Ni₂TiTe₃ [No. 11] | r2SCAN+rVV10 | formation energy -0.51 eV per atom